With HSE, we obtain for the O interstitial near the amorphous Al₂O₃/bixbyite In₂O₃(001) interface (0.0 Å into the amorphous Al2O3 from interface 2, bonded to 2 Al + 1 O at charge +2, bonded to 4 In at charge -2) (remark: one site in one model; a metastable level; the defect moves or rebonds away from this site; its depth differs with its charge; this method missed its lab check) a transition level above valence band of bixbyite In2O3 (-1/-2) of 2.13 eV, a transition level below conduction band of bixbyite In2O3 (-1/-2) of 0.48 eV, a transition level above valence band of amorphous Al2O3 (-1/-2) of 1.66 eV and a transition level below conduction band of amorphous Al2O3 (-1/-2) of 3.78 eV.